When Nb2Ru6B (Fm-3m, no. 225) is calculated with GGA-PBEsol, the E_form is -0.29 eV atom⁻¹.
When Hg substituting for Zn in ScHfZnIn (P4mm, no. 99) (1 in 8) is calculated with r²SCAN, the unit cell dimension a is 3.152 Å, the cell length c is 8.071 Å, the average bond length at the dopant site (12 nearest neighbors) is 3.021 Å and the relative variation of the volume per atom is 0.989 %.
We ran HSE12 on BaFe2Si2 (I4/mmm) and found that its calculated band gap Eg is 0.00 eV.
We ran r²SCAN on a neutral vanadium-on-Ni antisite (10-fold site) in VNi5In (P4/mmm, no. 123) (28-atom cell, from the pure elements) and found that its formation enthalpy is 0.89 eV.